formula  method  remark  Eth (thermochemical, 0 K) [eV]
dissociative electron ionisation of an isolated AlFCl molecule giving neutral AlF, Cl⁺ and 2 outgoing electrons  CCSD(T)//ωB97X-D3(BJ)  not checked against measurements  15.75